First-principles data

- NH2NH adsorbed on the Ir(111) surface with 1.2 preadsorbed EtCp ligands per nm², 1.61 nm² cell: RPBE//rev-vdW-DF2 (remark: the same calculation in rev-vdW-DF2 missed its lab check on clean surfaces; the clean surface's cell may differ in width) E_ads − E_ads(clean surface), positive if weaker 0.37 eV
- Ru(Me-amd)2(CO)2 adsorbed on Ru(0001) precovered with 12.6 Si per nm², 1.59 nm² cell, Me-amd: N,N'-dimethylacetamidinate: RPBE//rev-vdW-DF2 (remark: the same calculation in rev-vdW-DF2 missed its lab check on clean surfaces; the surface itself rearranges; an adsorbed state may be short-lived; the layer has a lower arrangement that the search missed; the search may have missed a lower arrangement of the layer; the clean surface was searched harder than the layer; it binds differently on the clean surface) E_ads − E_ads(clean surface), positive if weaker 1.23 eV
- MoCp2Cl2 adsorbed on Mo(110) precovered with 9.1 O per nm², 1.75 nm² cell: r2SCAN+rVV10//rev-vdW-DF2 (remark: the same calculation in rev-vdW-DF2 missed its lab check on clean surfaces; an adsorbed state may be short-lived; it may split as it lands; it binds differently on the clean surface) E_ads − E_ads(clean surface), positive if weaker 0.74 eV